First-principles data

Within rev-vdW-DF2, OH* + * → H* + O* on Rh(100), with * a surface site (remark: this method missed its lab check) is found to have an activation barrier from the adsorbed reactant of 0.86 eV.
Within transition-state theory with Eckart tunneling on ωB97M-V//ωB97X-D3(BJ), the homogeneous gas-phase protolytic reaction between SiCl3I and HI producing SiCl2I2 and HCl (remark: this method missed its lab check on rates) is found to have a log10 of the reaction probability per collision (100 °C, high-pressure limit) of -29.2, a log10 of the reaction probability per collision (200 °C, high-pressure limit) of -23.9, a log10 of the reaction probability per collision (300 °C, high-pressure limit) of -20.3 and a log10 of the reaction probability per collision (400 °C, high-pressure limit) of -17.8.
A Ga atom (bonded to 5 O; 3.47 Å from the defect) at an O vacancy holding two H (charge +2; as one H on metal and a hydroxyl; the missing O was bonded to 4 Zn; nearest metals Zn at 1.8 Å, Zn at 2.1 Å, Zn at 2.7 Å, Zn at 2.9 Å and Ga at 3.5 Å) in amorphous mixed oxide of indium, gallium and zinc in the atomic proportions 1:3:6 was studied in r2SCAN (remark: not checked against measurements; a learned potential made the glass; without the cell's charged background, about 0.2 eV higher per unit of positive charge; with the core hole its sign may differ), where its initial-state Ga 1s binding-energy shift (relative to its element's mean in the defect-free film) equals -0.03 eV and its initial-state Ga 1s binding-energy shift (relative to the same atom without the defect) equals 0.17 eV.
The band of the Si-O stretch of OH bonded to Si (the 3rd highest in wavenumber of 3 such; 2 modes per cell) at the reacting site after the step O-SiHCl2* + H2O → O-SiHCl(OH)* + HCl (earlier: SiHCl3 binds at O-H and loses Cl as HCl) on SiO2 (amorphous, surface OH: 4.1 nm⁻²) (1.5 nm² surface cell) was studied in r²SCAN+rVV10 (remark: one small patch, and a learned potential made the glass; the product may have lower forms), where its mean length of the stretching bonds equals 1.622 Å, its Cartesian force constant between the bond's two atoms (along the bond) equals 27.0 eV/Å² and its share of the named motion in the band equals 55 %.